Simulation summary

Formula  Space group  Functional  Volume per atom [Å³ per atom]
Cu7Al  Fm-3m  r2SCAN meta-GGA  11.8
NaSmRhTaO6  P21/m  r2SCAN meta-GGA  11.8